Computed values

A surface Ru atom (bonded to H and 9 Ru, and to S of the adsorbate; 0.1 Å above the adsorbate-free surface's top heavy atom) beside reacted BuSH (split into C4H9S (on Ru) and H (on Ru)) on bare Ru(0001) (coverage 0.99 per nm²) was studied in r2SCAN+rVV10 (remark: other products may be lower), where its length of the Ru–H bond equals 1.83 Å, its shortest Ru-Ru bond distance equals 2.61 Å, its largest bonded Ru–Ru distance equals 2.79 Å and its Ru–S(ads) bond length equals 2.29 Å.